{"formula": "SmPS₄", "sg": "#142", "xc": "r²SCAN", "electron mass (in the ab plane) [m_e]": 2.2, "electron mass (along c) [m_e]": 1.6}
{"formula": "MnCr₂NbO₈", "sg": "#65", "xc": "r²SCAN+U", "electron mass (along c) [m_e]": 0.85, "electron mass (along b) [m_e]": 48}
{"formula": "TiS2", "sg": "R-3m", "xc": "r²SCAN+rVV10", "electron mass (in the ab plane) [m_e]": 0.49, "electron mass (along c) [m_e]": 1.2, "measured": "TiS2 (C6 (CdI2 type), P-3m1): electron mass 1.5 m_e (9e+20 carriers per cm³, 298 K, n-type, slightly Ti-rich); TiS2 (C6, P-3m1): electron mass 1.5 m_e (single crystal, 9e+20 carriers per cm³, 298 K, n-type, Ti-rich)"}
{"formula": "LiBaBiCl6", "sg": "P312", "xc": "r²SCAN+rVV10", "electron mass (in the ab plane) [m_e]": 1.1, "electron mass (along c) [m_e]": 0.87}
{"formula": "51R-SiC", "sg": "R3m", "xc": "r²SCAN", "electron mass (in the ab plane) [m_e]": 0.36, "electron mass (along c) [m_e]": 5.6, "measured": "SiC (4H, P63mc): electron mass 0.29 m_e (along c, axially averaged analysis, ODCR); SiC (6H, P63mc): electron mass 0.42 m_e (in the basal plane, 300 K, average perpendicular to c)"}
{"formula": "Ag₂Te₂O₅", "sg": "#46", "xc": "r²SCAN+rVV10", "electron mass (along a) [m_e]": 0.38, "electron mass (along b) [m_e]": 0.72, "electron mass (along c) [m_e]": 2.3}
{"formula": "InBr₂Cl", "sg": "#8", "xc": "r²SCAN+rVV10", "electron mass (at 7° from [101]) [m_e]": 0.39, "electron mass (at 7° from [10−1]) [m_e]": 0.48, "electron mass (along b) [m_e]": 0.51}
{"formula": "K₂Ca₃Si₃O₁₀", "sg": "#2", "xc": "r²SCAN", "electron mass (at 8° from [110]) [m_e]": 0.51, "electron mass (at 27° from [1−10]) [m_e]": 0.52, "electron mass (at 10° from c) [m_e]": 0.57}
{"formula": "RbTlCO₃", "sg": "#12", "xc": "r²SCAN", "electron mass (along b) [m_e]": 0.49, "electron mass (at 6° from the normal to the bc plane) [m_e]": 1.8, "electron mass (at 6° from c) [m_e]": 20}
{"formula": "C₁₁H₉ClN₂", "sg": "#2", "xc": "r²SCAN+rVV10", "electron mass (at 3° from the normal to the bc plane) [m_e]": 2.5, "electron mass (at 5° from [011]) [m_e]": 3.5, "electron mass (at 6° from [01−1]) [m_e]": 6.8}
{"formula": "CsSrCrO4", "sg": "P21/m", "xc": "r²SCAN+U", "electron mass (along b) [m_e]": 3.3, "electron mass (along a) [m_e]": 3.9, "electron mass (normal to the ab plane) [m_e]": 22}
{"formula": "ordered Sb₂Se₀.₇₅S₂.₂₅", "sg": "#2", "xc": "r²SCAN+rVV10", "electron mass (along a) [m_e]": 0.18, "electron mass (along b) [m_e]": 1.0, "electron mass (normal to the ab plane) [m_e]": 6.1}
{"formula": "LiTlMnCl₆", "sg": "#149", "xc": "r²SCAN+U+rVV10", "electron mass (in the ab plane) [m_e]": 0.47, "electron mass (along c) [m_e]": 0.38}
{"formula": "Cs₃Tl₂InCl₆", "sg": "#12", "xc": "r²SCAN+rVV10", "electron mass (along a) [m_e]": 0.48, "electron mass (along b) [m_e]": 0.48, "electron mass (normal to the ab plane) [m_e]": 0.63}
{"formula": "C₁₄H₂₃NOSi", "sg": "#2", "xc": "r²SCAN+rVV10", "electron mass (at 17° from [111]) [m_e]": 1.0, "electron mass (at 9° from b) [m_e]": 1.3, "electron mass (at 23° from [10−1]) [m_e]": 1.7}
{"formula": "C₆H₂O₂Br₄", "sg": "#14", "xc": "r²SCAN+rVV10", "electron mass (at 5° from a) [m_e]": 0.59, "electron mass (along b) [m_e]": 1.3, "electron mass (at 5° from the normal to the ab plane) [m_e]": 1.7}
{"formula": "RbLiBrCl", "sg": "#63", "xc": "r²SCAN+rVV10", "electron mass (along a) [m_e]": 0.40, "electron mass (along c) [m_e]": 0.40, "electron mass (along b) [m_e]": 0.42}
{"formula": "H₃PO₃", "sg": "#33", "xc": "r²SCAN+rVV10", "electron mass (along c) [m_e]": 1.4, "electron mass (along b) [m_e]": 3.3, "electron mass (along a) [m_e]": 11}
{"formula": "Na₂FeSnS₄", "sg": "#82", "xc": "r²SCAN+rVV10", "electron mass (in the ab plane) [m_e]": 6.1, "electron mass (along c) [m_e]": 5.3}
{"formula": "C₁₈H₂₂N₈O₂S₂", "sg": "#2", "xc": "r²SCAN+rVV10", "electron mass (at 17° from [01−1]) [m_e]": 1.9, "electron mass (at 13° from the normal to the bc plane) [m_e]": 2.8, "electron mass (at 18° from b) [m_e]": 8.9}
{"formula": "C₁₅H₂₀N₂O₃", "sg": "#9", "xc": "r²SCAN+rVV10", "electron mass (normal to the ab plane) [m_e]": 3.6, "electron mass (along a) [m_e]": 22}
{"formula": "RbLa₂Ti₂NbO₁₀", "sg": "#99", "xc": "r²SCAN", "electron mass (in the ab plane) [m_e]": 0.42}
{"formula": "C15H10N2OS", "sg": "P-1", "xc": "r²SCAN+rVV10", "electron mass (at 4° from [1−10]) [m_e]": 2.5, "electron mass (at 14° from [110]) [m_e]": 5.5, "electron mass (at 11° from the normal to the ab plane) [m_e]": 16}
{"formula": "sodium hexasulfide (NaS₃)", "sg": "#14", "xc": "r²SCAN", "electron mass (along b) [m_e]": 0.39, "electron mass (at 13° from the normal to the ab plane) [m_e]": 0.90, "electron mass (at 13° from a) [m_e]": 3.2}